Task: estimate the r2SCAN result for Ag at the Σ3 (112)[1-10] symmetric tilt grain boundary of bcc W (solute concentration at the boundary of 1 atom/0.74 nm²) (remark: this method missed its lab check).
Answer: solute segregation energy to the lowest-energy site from a substitutional site in bulk W (negative if bound) -0.55 eV

Q: What does RPBE give for Ru at the coincidence-site interface joining W(001) to TiN(001) (1 solute per 0.80 nm², 8:9 surface unit cell match, twist angle 45°, TiN strain -0.2% and -0.2%) (remark: not checked against measurements; an idealized interface, with no sites tried inside the TiN)?
A: The solute segregation energy to the lowest-energy site from a substitutional site in bulk W (negative if bound) is -1.67 eV.